## MoN (Pnma), P migration by the interstitial mechanism, at rest P takes a site of N and pushes that atom out, at the highest saddle for diffusion in three dimensions, P next to 1 N, host Mo displaced off the lattice sites
DFT-r2SCAN results
P vibrational energy ħω (lowest of three modes, frozen host lattice): 41 meV
P vibrational energy ħω (middle of three modes, frozen host lattice): 55 meV
highest vibrational mode energy ħω of P (host atoms fixed): 73 meV

## NbAl3 (niobium trialuminide) (I4/mmm), V_Al–P complex, lowest-energy Al site, P coordinated by 8 Al and 4 Nb
DFT-r2SCAN results
P vibrational energy ħω (lowest of three modes, frozen host lattice): 28 meV
P vibrational energy ħω (middle of three modes, frozen host lattice): 29 meV
highest vibrational mode energy ħω of P (host atoms fixed): 29 meV

## ZrSi2 (zirconium disilicide) (Cmcm), V_Zr–P complex, P coordinated by 2 Si and 5 Zr, one Si atom displaced from its own site onto the Zr sublattice
DFT-r2SCAN results
P vibrational energy ħω (lowest of three modes, frozen host lattice): 32 meV
P vibrational energy ħω (middle of three modes, frozen host lattice): 36 meV
highest vibrational mode energy ħω of P (host atoms fixed): 39 meV

## TiC (titanium(IV) carbide) (Fm-3m), P in an interstitial position (P_i), lowest-energy site, kick-out configuration: P on C site with the C atom ejected, P coordinated by 1 C and 6 Ti, host C off lattice sites
DFT-r2SCAN results
P vibrational energy ħω (lowest of three modes, frozen host lattice): 51 meV
P vibrational energy ħω (middle of three modes, frozen host lattice): 54 meV
highest vibrational mode energy ħω of P (host atoms fixed): 58 meV